Simulation summary

formula; symmetry; theory; remark; result
orthorhombic Ba2Sc2Ag2S4TeSe; Amm2; r2SCAN+D3(BJ); doubtful; "average ε∞ 7.054; polarization-averaged long-wavelength refractive index 2.656"
orthorhombic Ti2NbSn; Ama2; MACE-MPA-0 (machine-learned potential); -; formation energy per atom -0.3 eV/atom
hexagonal CsBeP; P-6m2; DFT (LDA); -; cell volume per atom 23 A^3/atom
monoclinic Bi2AlO4F; C2/m; B1WC; -; calculated minimum direct band gap 4.263 eV